DFT results

Task: estimate the DFT-r2SCAN result for Ta3Nb2Re [Cmmm].
Answer: density 14.64 g/cm³, energy above competing phases 25 meV/atom, cohesive energy 7.56 eV/atom and states at Fermi level 0.95 per eV per atom

Task: estimate the r2SCAN+rVV10 result for K2MgBr4 [I4/mmm].
Answer: density 3.15 g/cm³, energy above competing phases 37 meV/atom and cohesive energy 3.21 eV/atom

Task: estimate the DFT-r2SCAN result for MgVSi2O6 [C2/c].
Answer: density 3.67 g/cm³, energy above competing phases 25 meV/atom and cohesive energy 6.16 eV/atom

Q: What does r2SCAN+U give for the MgVO3(111) surface [Cmcm]?
A: The adsorption energy of H on an anion is -0.03 eV.

Task: estimate the DFT-r2SCAN result for La3Ni6Al2 [Im-3m].
Answer: largest atomic moment 0.08 μB, magnetisation 0.09 T, size of the spin polarisation at Fermi level 33 % and lead of parallel spins over the best other order 5 meV per magnetic atom

Q: What does r2SCAN+rVV10 give for La4Sb2O [I4/mmm]?
A: The elongation of the equilibrium shape is 1, the flatness of the equilibrium shape is 1.24, the mean surface energy of the equilibrium shape is 0.81 J/m², the formation energy of a 5 nm particle is -1.555 eV per atom, the sphericity of the equilibrium shape is 0.92 and the share of the equilibrium shape on {001} is 29.7 %.

Q: What does r2SCAN+rVV10 give for Cs2YbCl4 [I4/mmm]?
A: The elongation of the equilibrium shape is 1.

Q: What does DFT-PBEsol give for Ba2Pd9Sb3 [C2/c]?
A: The net moment is 0.0 μB/atom.